Calculated properties

interstitial H in amorphous Sn-Zn oxide (Sn:Zn = 1:1), 155-atom sample no. 6, Fermi level at the conduction band minimum, against ½H2 | r2SCAN (remark: a learned potential made the glass; the activation energy is too high, to judge by measurements on In-Ga-Zn oxides) | ΔEf(min) + ΔEm(long-range) for charge state +1: -0.15 eV